First-principles data

- reaction 13/15 Al3Ta(s) + TaCl5(g) → 5/3 AlCl3(s) + 14/15 Ta2Al(s): optB88-vdW//rev-vdW-DF2 (remark: this method missed its lab check, putting depositions too far uphill) ΔE_elec of reaction -3.05 eV, Gibbs free energy change at 200 °C for gaseous reactants and products each at 1 bar -1.94 eV, Gibbs free energy change at 300 °C for gaseous reactants and products each at 1 bar -1.72 eV, Gibbs free energy change at 400 °C for gaseous reactants and products each at 1 bar -1.50 eV
- H2 on bare TiO2 anatase (101), coverage 0.86 per nm², intact: r2SCAN+rVV10 adsorbate binding energy Eb (more negative = stronger binding) -0.16 eV
- gaseous Hf(OMe)2, name: dimethoxohafnium: ωB97X-D3(BJ) zero-point vibrational energy (ZPVE) 2.264 eV
- amorphous InGaZnO4 (a-InGaZnO4), Ga atom (bonded to 4 O and 1 H; to 4 O without the defect; 2.14 Å from the defect) at interstitial H (charge -1; as H on metal; nearest metals In at 1.9 Å, Zn at 2.1 Å, Ga at 2.1 Å, Zn at 2.3 Å and In at 3.1 Å): LAK on r2SCAN geometries (remark: such values missed their lab check; a learned potential made the glass; usually not the lowest form at this charge) quadrupole interaction constant C_Q of the ⁷¹Ga nucleus 18.5 MHz